We ran r2SCAN on Hf4ZnAl in C2/m, no. 12 and found that its Hf 5d orbital occupancy per atom is 3.1, its EF-referenced center of mass of the occupied Hf 5d partial DOS is -1.80 eV, its Zn 3d orbital occupancy per atom is 9.9, its EF-referenced center of mass of the occupied Zn 3d partial DOS is -7.43 eV, its Al 3p orbital occupancy per atom is 2.6 and its EF-referenced center of mass of the occupied Al 3p partial DOS is -2.61 eV. We ran r2SCAN on LaY2Ag4Sn4 in Immm, no. 71 and found that its La 5d orbital occupancy per atom is 2.3, its EF-referenced center of mass of the occupied La 5d partial DOS is -2.10 eV, its La 4f orbital occupancy per atom is 0.1, its EF-referenced center of mass of the occupied La 4f partial DOS is -1.48 eV, its Y 4d orbital occupancy per atom is 2.1 and its EF-referenced center of mass of the occupied Y 4d partial DOS is -2.19 eV. When FrAgGeF6 in P312, no. 149 is calculated with r2SCAN, the Ag 4d orbital occupancy per atom is 10, the centre of gravity of the occupied Ag 4d states with respect to the top of the valence band is -0.50 eV, the Ge 4s orbital occupancy per atom is 0.5, the centre of gravity of the occupied Ge 4s states with respect to the top of the valence band is -8.51 eV, the Ge 4p orbital occupancy per atom is 0.7 and the centre of gravity of the occupied Ge 4p states with respect to the top of the valence band is -5.71 eV. We ran r2SCAN on Ba2Pt6SiSb in C2/m, no. 12 and found that its Ba 5p orbital occupancy per atom is 6.0, its EF-referenced center of mass of the occupied Ba 5p partial DOS is -13.37 eV, its Pt 5d orbital occupancy per atom is 9.2, its EF-referenced center of mass of the occupied Pt 5d partial DOS is -3.15 eV, its Si 3p orbital occupancy per atom is 2.9 and its EF-referenced center of mass of the occupied Si 3p partial DOS is -4.26 eV. When SrCuF6 in R-3m, no. 166 is calculated with r2SCAN, the Cu 3d orbital occupancy per atom is 8.6, the EF-referenced center of mass of the occupied Cu 3d partial DOS is -4.37 eV, the F 2p orbital occupancy per atom is 5.6 and the EF-referenced center of mass of the occupied F 2p partial DOS is -2.31 eV. When Ca3YHf2As6 in C2/m, no. 12 is calculated with r2SCAN, the Y 4d orbital occupancy per atom is 2.0, the Hf 5d orbital occupancy per atom is 2.7, the As 4s orbital occupancy per atom is 1.6, the EF-referenced center of mass of the occupied As 4s partial DOS is -10.00 eV, the As 4p orbital occupancy per atom is 4.2 and the EF-referenced center of mass of the occupied As 4p partial DOS is -1.87 eV. We ran r²SCAN+U on Ba2TiO3F in P4/nmm, no. 129 and found that its F 2p orbital occupancy per atom is 5.7 and its centre of gravity of the occupied F 2p states with respect to the top of the valence band is -7.21 eV. When Mo3Mn3N in Fd-3m, no. 227 is calculated with r2SCAN, the Mo 4d orbital occupancy per atom is 5.1, the EF-referenced center of mass of the occupied Mo 4d partial DOS is -2.62 eV, the Mn 3d orbital occupancy per atom is 5.7, the EF-referenced center of mass of the occupied Mn 3d partial DOS is -2.83 eV, the N 2p orbital occupancy per atom is 4.0 and the EF-referenced center of mass of the occupied N 2p partial DOS is -6.50 eV. When Sr2Ni2Si in R-3m, no. 166 is calculated with r²SCAN+rVV10, the Ni 3d orbital occupancy per atom is 9.0, the EF-referenced center of mass of the occupied Ni 3d partial DOS is -2.03 eV, the Si 3p orbital occupancy per atom is 3.5 and the EF-referenced center of mass of the occupied Si 3p partial DOS is -3.51 eV. We ran r2SCAN on TiZn12 in I4/mmm, no. 139 and found that its Ti 3d orbital occupancy per atom is 3.3, its EF-referenced center of mass of the occupied Ti 3d partial DOS is -1.27 eV, its Zn 3d orbital occupancy per atom is 10 and its EF-referenced center of mass of the occupied Zn 3d partial DOS is -8.03 eV. When Sr2PdSn6 in P-3m1, no. 164 is calculated with r2SCAN, the Pd 4d orbital occupancy per atom is 9.4, the EF-referenced center of mass of the occupied Pd 4d partial DOS is -3.47 eV, the Sn 5s orbital occupancy per atom is 1.6, the EF-referenced center of mass of the occupied Sn 5s partial DOS is -7.19 eV, the Sn 5p orbital occupancy per atom is 2.8 and the EF-referenced center of mass of the occupied Sn 5p partial DOS is -2.95 eV. When YBiPdSe3 in Cmcm is calculated with r²SCAN+rVV10, the Y 4d orbital occupancy per atom is 1.9, the Bi 6s orbital occupancy per atom is 1.9, the EF-referenced center of mass of the occupied Bi 6s partial DOS is -11.31 eV, the Bi 6p orbital occupancy per atom is 2.4, the Pd 4d orbital occupancy per atom is 9.1 and the EF-referenced center of mass of the occupied Pd 4d partial DOS is -3.46 eV. When C10H12Cl2CuN4O2 in P-1, no. 2 is calculated with r²SCAN+rVV10, the Cu 3d orbital occupancy per atom is 9.3, the centre of gravity of the occupied Cu 3d states with respect to the top of the valence band is -2.19 eV, the C 2p orbital occupancy per atom is 2.7, the centre of gravity of the occupied C 2p states with respect to the top of the valence band is -5.38 eV, the O 2p orbital occupancy per atom is 5.0 and the centre of gravity of the occupied O 2p states with respect to the top of the valence band is -4.35 eV. When TlPaI6 in C2/m is calculated with r²SCAN+rVV10, the Tl 6s orbital occupancy per atom is 2.0, the centre of gravity of the occupied Tl 6s states with respect to the top of the valence band is -3.88 eV, the Tl 6p orbital occupancy per atom is 1.0, the Pa 6d orbital occupancy per atom is 2.8, the Pa 5f orbital occupancy per atom is 1.7 and the centre of gravity of the occupied Pa 5f states with respect to the top of the valence band is -0.98 eV. When Hf2Ni2InSb in I-42d, no. 122 is calculated with r2SCAN, the In 5p orbital occupancy per atom is 2.6, the centre of gravity of the occupied In 5p states with respect to the top of the valence band is -2.13 eV, the Sb 5s orbital occupancy per atom is 1.5, the centre of gravity of the occupied Sb 5s states with respect to the top of the valence band is -10.32 eV, the Sb 5p orbital occupancy per atom is 3.7 and the centre of gravity of the occupied Sb 5p states with respect to the top of the valence band is -3.73 eV. When Sr3Cu2Sn4 in C2/m, no. 12 is calculated with r2SCAN, the Cu 3d orbital occupancy per atom is 9.8, the EF-referenced center of mass of the occupied Cu 3d partial DOS is -2.87 eV, the Sn 5s orbital occupancy per atom is 1.6, the EF-referenced center of mass of the occupied Sn 5s partial DOS is -7.28 eV, the Sn 5p orbital occupancy per atom is 3.5 and the EF-referenced center of mass of the occupied Sn 5p partial DOS is -2.01 eV. We ran r2SCAN on hexagonal La(OH)3 in P63/m, no. 176 and found that its H 1s orbital occupancy per atom is 0.3 and its centre of gravity of the occupied H 1s states with respect to the top of the valence band is -5.07 eV. We ran r2SCAN on TaFeB4 in P6/mmm, no. 191 and found that its Ta 5d orbital occupancy per atom is 3.9, its EF-referenced center of mass of the occupied Ta 5d partial DOS is -4.84 eV, its Fe 3d orbital occupancy per atom is 6.6, its EF-referenced center of mass of the occupied Fe 3d partial DOS is -3.31 eV, its B 2p orbital occupancy per atom is 2.6 and its EF-referenced center of mass of the occupied B 2p partial DOS is -6.20 eV. When YZrP2 in R-3m, no. 166 is calculated with r2SCAN, the Y 4d orbital occupancy per atom is 2.1, the Zr 4d orbital occupancy per atom is 2.9, the P 3p orbital occupancy per atom is 3.9 and the EF-referenced center of mass of the occupied P 3p partial DOS is -3.53 eV. We ran r²SCAN+rVV10 on Cs2BaCdBr6 in P21/c, no. 14 and found that its Br 4p orbital occupancy per atom is 5.7 and its centre of gravity of the occupied Br 4p states with respect to the top of the valence band is -0.75 eV. We ran r²SCAN+rVV10 on Rb2CrSe3 in Cmcm, no. 63 and found that its Rb 4p orbital occupancy per atom is 6.0, its EF-referenced center of mass of the occupied Rb 4p partial DOS is -11.28 eV, its Cr 3d orbital occupancy per atom is 4.8, its EF-referenced center of mass of the occupied Cr 3d partial DOS is -2.44 eV, its Se 4p orbital occupancy per atom is 4.8 and its EF-referenced center of mass of the occupied Se 4p partial DOS is -2.37 eV. We ran r²SCAN+rVV10 on Ba6TeSe5 in C2/m, no. 12 and found that its Ba 5p orbital occupancy per atom is 6.0, its centre of gravity of the occupied Ba 5p states with respect to the top of the valence band is -12.10 eV, its Te 5s orbital occupancy per atom is 1.8, its centre of gravity of the occupied Te 5s states with respect to the top of the valence band is -8.96 eV, its Te 5p orbital occupancy per atom is 5.4 and its centre of gravity of the occupied Te 5p states with respect to the top of the valence band is -0.69 eV. We ran r2SCAN on Ca2Pt4AgSb3 in P-4m2, no. 115 and found that its Sb 5p orbital occupancy per atom is 3.7 and its EF-referenced center of mass of the occupied Sb 5p partial DOS is -4.07 eV. We ran r2SCAN on Au(AsF6)F in Imma, no. 74 and found that its Au 5d orbital occupancy per atom is 9.2, its centre of gravity of the occupied Au 5d states with respect to the top of the valence band is -1.84 eV, its As 4s orbital occupancy per atom is 0.6, its centre of gravity of the occupied As 4s states with respect to the top of the valence band is -10.17 eV, its As 4p orbital occupancy per atom is 0.9 and its centre of gravity of the occupied As 4p states with respect to the top of the valence band is -6.40 eV. We ran r2SCAN on HfNi14Ga in P4/mmm, no. 123 and found that its Hf 5d orbital occupancy per atom is 3.3, its EF-referenced center of mass of the occupied Hf 5d partial DOS is -3.40 eV, its Ni 3d orbital occupancy per atom is 8.8, its EF-referenced center of mass of the occupied Ni 3d partial DOS is -2.20 eV, its Ga 4s orbital occupancy per atom is 1.3 and its EF-referenced center of mass of the occupied Ga 4s partial DOS is -7.83 eV. When K3Ag3As2 in R-3m is calculated with r²SCAN+rVV10, the K 3p orbital occupancy per atom is 6.0, the centre of gravity of the occupied K 3p states with respect to the top of the valence band is -14.41 eV, the Ag 4d orbital occupancy per atom is 9.8, the centre of gravity of the occupied Ag 4d states with respect to the top of the valence band is -4.14 eV, the As 4s orbital occupancy per atom is 1.8 and the centre of gravity of the occupied As 4s states with respect to the top of the valence band is -9.89 eV. When Ag4SF3 in P2/c, no. 13 is calculated with r2SCAN, the Ag 4d orbital occupancy per atom is 9.8, the EF-referenced center of mass of the occupied Ag 4d partial DOS is -2.79 eV, the S 3p orbital occupancy per atom is 4.7, the EF-referenced center of mass of the occupied S 3p partial DOS is -3.43 eV, the F 2p orbital occupancy per atom is 5.7 and the EF-referenced center of mass of the occupied F 2p partial DOS is -4.40 eV. When V2W5 in C2/m, no. 12 is calculated with r2SCAN, the V 3d orbital occupancy per atom is 3.9, the EF-referenced center of mass of the occupied V 3d partial DOS is -1.77 eV, the W 5d orbital occupancy per atom is 5.0 and the EF-referenced center of mass of the occupied W 5d partial DOS is -2.64 eV. We ran r²SCAN+U on CsTlNpF6 in P312, no. 149 and found that its Cs 5p orbital occupancy per atom is 6.0, its centre of gravity of the occupied Cs 5p states with respect to the top of the valence band is -6.71 eV, its Tl 6s orbital occupancy per atom is 1.9, its centre of gravity of the occupied Tl 6s states with respect to the top of the valence band is -2.95 eV, its Tl 6p orbital occupancy per atom is 0.3 and its centre of gravity of the occupied Tl 6p states with respect to the top of the valence band is -3.98 eV. When AgIr3O9 in P21/m, no. 11 is calculated with r2SCAN, the Ag 4d orbital occupancy per atom is 9.6, the EF-referenced center of mass of the occupied Ag 4d partial DOS is -2.42 eV, the Ir 5d orbital occupancy per atom is 6.3, the EF-referenced center of mass of the occupied Ir 5d partial DOS is -4.73 eV, the O 2p orbital occupancy per atom is 4.8 and the EF-referenced center of mass of the occupied O 2p partial DOS is -4.33 eV. When Ca2MnN3 in Cmce, no. 64 is calculated with r2SCAN, the Mn 3d orbital occupancy per atom is 5.1, the centre of gravity of the occupied Mn 3d states with respect to the top of the valence band is -4.12 eV, the N 2p orbital occupancy per atom is 4.4 and the centre of gravity of the occupied N 2p states with respect to the top of the valence band is -3.39 eV. When Pd7InSb2As2 in I4/mmm, no. 139 is calculated with r2SCAN, the As 4p orbital occupancy per atom is 3.4 and the EF-referenced center of mass of the occupied As 4p partial DOS is -3.61 eV.